monoclinic La2PdZn (P21/m, no. 11) | PET-MAD-S 1.6 (machine-learned potential) (remark: doubtful: it relaxed to a cell whose proportions differ from the given one's by over 8%) | lowest optical phonon at the zone centre (negative if imaginary) 52.66 cm⁻¹
tetragonal AgLiMoO4 (I-4, no. 82), (100) facet, 10.1 Å film | PET-MAD-S 1.6 (machine-learned potential) | surface energy 0.33 J/m²
orthorhombic Al6HfNb5Pd4 (Amm2, no. 38) | r2SCAN+SOC (remark: doubtful: it includes the strain energy of another functional's geometry) | formation energy -0.33 eV per atom
orthorhombic Al4BaO8Sr (Imm2, no. 44), neutral oxygen self-interstitial, 28-atom cell | RS-DDH | calculated widest gap near the Fermi level 7.724 eV | calculated gap between filled and empty levels 7.724 eV
Li3Zn5Ag6 (Amm2) | PBEsol (remark: doubtful: it relaxed to a cell whose proportions differ from the given one's by over 8%) | reflectance at 589 nm 85.44 % | refractive index at 589 nm 0.670 | extinction coefficient at 589 nm 3.953 | refractive index at 193 nm 0.815 | extinction coefficient at 193 nm 1.451
monoclinic S4Se4SnW3 (Pm, no. 6) | r2SCAN | density of states within about 0.4 eV of the Fermi level 0.206 states/eV per atom
MnS2O6F2 (P-3), sheet, 1 layer | r2SCAN+D3(BJ) | electron affinity 2.33 eV
triclinic Cd3Pb4SeTe6 (P-1, no. 2), neutral tellurium-on-lead antisite defect (next to 1 Se and 5 Te), 28-atom cell, from the pure elements | vdW-DF3-opt1 (remark: doubtful: it includes the strain energy of another functional's geometry) | formation energy 1.26 eV
monoclinic MoSe8V3 (Pm, no. 6), neutral vacancy on the vanadium sublattice (site 1 of 3), 24-atom cell | r2SCAN+rVV10 | density of states within about 0.4 eV of the Fermi level 0.349 states/eV per atom | spin polarisation near the Fermi level 9.88 % | net spin moment of the cell 2.43 μB | largest spin moment on one atom 1.023 μB
monoclinic O8Ta2Zn3 (C2/c, no. 15), substitutional lutetium on the tantalum site, 1 in 4 | mTASK | net spin moment of the cell 2 μB | largest spin moment on one atom 0.451 μB
trigonal O6PoPtSr (P312, no. 149), (11-20) facet, 10.8 Å film | r2SCAN+D3(BJ) | surface energy 1.53 J/m²
triclinic AlIn3O16W4 (P-1, no. 2) | CHGNet 0.3.0 (machine-learned potential) | volume 12.2 Å³ per atom
monoclinic Al2InSb3 (C2, no. 5), (100) facet, 6.7 Å film | PBEsol | ionization potential 4.81 eV
CrIr6Pd (P4/mmm) | r2SCAN (remark: doubtful) | net magnetic moment 0.03 μB per atom
rhombohedral Al2Ga3In2P7 (R3m, no. 160), substitutional germanium on the aluminum site (site 1 of 2), 16.7% Ge | TM | calculated gap between filled and empty levels 0.000 eV
Cd3Zn2Te4Se (Cm) | PBEsol | mean electron effective mass 0.06 electron masses
orthorhombic BaCuScSe3 (Cmcm, no. 63), substitutional bromine on the selenium site (4-fold site), 1 in 18 | PET-OMAD-S (machine-learned potential) | substitution energy 0.39 eV
tetragonal AlNTi (I-4m2, no. 119), (100) facet, 8.3 Å film | rMS-RPBEl | density of states within about 0.2 eV of the Fermi level 0.579 states/eV per atom
orthorhombic BaBr2MgS2Sr (Cmcm, no. 63) | HSE06 | volume 28.2 Å³ per atom
Sn2GeSe3 (P3m1) | HISS | calculated smallest direct gap 0.463 eV | hole mass (harmonic mean over directions) 0.145 m_e
monoclinic AsF4K (C2, no. 5) | HSE06 | onset of strong absorption (10 per μm) 6.536 eV | reflectance at 589 nm 3.913 % | refractive index at 589 nm 1.493 | extinction coefficient at 589 nm 0.000 | refractive index at 193 nm 1.867 | extinction coefficient at 193 nm 0.078
hexagonal BaPPd (P63/mmc, no. 194) | r2SCAN | volume 24.4 Å³ per atom
TiMoSTe3 (P3m1) | vdW-DF-cx | calculated gap between filled and empty levels 0.065 eV
gamma-NOTa | r2SCAN (remark: doubtful) | mean electron effective mass 1.19 electron masses